{"formula": "bare Mo(110)", "case": "band of the antisymmetric C-H stretch of CH3 bonded to Ga (2 modes per cell) at the reacting site after the step GaMe3 → GaMe2* + Me*, 1.1 nm² cell", "xc": "rev-vdW-DF2", "remark": "not checked against measurements; the product may have lower forms", "infrared intensity (per cell, field normal to the surface) [km/mol]": 0.5}
{"formula": "OH-terminated α-cristobalite SiO2(101) with 4.9 single Si-OH groups per nm²", "case": "band of the scissor of CH2 bonded to C and O (3 modes per cell) at the reacting site after the step O-H* + Hf(OEt)4 → O-Hf(OEt)3* + EtOH, 1.6 nm² cell", "xc": "PBEsol", "remark": "not checked against measurements; the product may have lower forms", "infrared intensity (per cell, field normal to the surface) [km/mol]": 3.5}
{"formula": "β-Si3N4(0001) with NH2 and NH coverages of 6.0 and 6.0 nm⁻²", "case": "band of the N-H stretch of hydrogen-bonded NH2 bonded to Si (the higher in wavenumber of 2 such; one mode per cell) at the reacting site after the step N-Hf(NH2)(NMe2)2* + NH3 → N-Hf(NH2)2(NMe2)* + HNMe2 (earlier: Hf(NMe2)4 binds at N-H and loses NMe2 as HNMe2, then NH3 replaces the grafted group's NMe2 with NH2, releasing HNMe2), 1.5 nm² cell", "xc": "PBEsol", "remark": "not checked against measurements; another conformer than in r2SCAN+rVV10; the product may have lower forms", "infrared intensity (per cell, field normal to the surface) [km/mol]": 16}
{"formula": "Si(100)-(2×1), with one H on each dimer atom", "case": "band of the Si-C stretch of CH bonded to two C and Si (mixed with the motion of the slab's own bonds; one mode per cell) at the reacting site after the step Si-H* + CoCp2 → Si-C5H5* + CoH(C5H5), 1.2 nm² cell", "xc": "rev-vdW-DF2", "remark": "not checked against measurements; the product may have lower forms; less sure, as it couples to atoms that were held", "infrared intensity (per cell, field normal to the surface) [km/mol]": 7.8}
{"formula": "amorphous InGaZnO4 with 6.9 OH/nm²", "case": "band of the symmetric N-C stretch of CH2 bonded to C and N (mixed with the C-C stretch of CH3 bonded to C; rock of CH3 bonded to C; the higher in wavenumber of 2 such; one mode per cell) at the reacting site before the step O-H* + O-SiH2(NEt2)* → (O)2SiH2* + HNEt2 (earlier: SiH2(NEt2)2 binds at O-H and loses NEt2 as HNEt2), 1.2 nm² cell", "xc": "r²SCAN+rVV10", "remark": "not checked against measurements; one small patch, and a learned potential made the glass", "infrared intensity (per cell, field normal to the surface) [km/mol]": 21}
{"formula": "AlN(10-10) (bare)", "case": "band of the symmetric C-H stretch of CH3 bonded to Al and Si (one mode per cell) at the reacting site after the step SiMe3(NMe2) → SiMe3* + NMe2*, 0.9 nm² cell", "xc": "r²SCAN+rVV10", "remark": "not checked against measurements; the product may have lower forms", "infrared intensity (per cell, field normal to the surface) [km/mol]": 3.2}
{"formula": "hydroxyl-terminated monoclinic HfO2(-111) with 2.3 terminal and 2.3 bridged OH per nm²", "case": "band of the Hf-O stretch of O bonded to Hf and Ta (mixed with the antisymmetric Hf-O stretch of O bonded to three Hf and Ta; one mode per cell) at the reacting site after the step O-H* + TaCl5 → O-TaCl4* + HCl, 1.3 nm² cell", "xc": "PBEsol", "remark": "not checked against measurements; the product may have lower forms; rough, from few k-points", "infrared intensity (per cell, summed over both in-plane directions) [km/mol]": 190}
{"formula": "OH-terminated α-Al2O3(0001) with 15.3 bridging OH nm⁻²", "case": "band of the bend of CH bonded to two C and Ru (mixed with the bend of OH bonded to two Al; the 5th highest in wavenumber of 5 such; 5 modes per cell) at the reacting site after the step O-H* + Ru(EtCp)2 → O-Ru(EtCp)* + EtCpH, 1.4 nm² cell", "xc": "PBEsol", "remark": "not checked against measurements; the product may have lower forms; rough, from few k-points", "infrared intensity (per cell, summed over both in-plane directions) [km/mol]": 320}
{"formula": "clean Rh(111) surface", "case": "band of the antisymmetric deformation of CH3 bonded to Al and Rh (one mode per cell) at the reacting site after the step AlMe3 → AlMe2* + Me*, 1.0 nm² cell", "xc": "PBEsol", "remark": "not checked against measurements; the product may have lower forms", "infrared intensity (per cell, field normal to the surface) [km/mol]": 0.0}
{"formula": "clean Ru(0001) surface", "case": "band of the wag of CH2 bonded to C and three Ru (one mode per cell) at the reacting site after the step ZnEt2 → ZnEt* + Et*, 1.0 nm² cell", "xc": "r²SCAN+rVV10", "remark": "not checked against measurements; the product may have lower forms", "infrared intensity (per cell, field normal to the surface) [km/mol]": 0.4}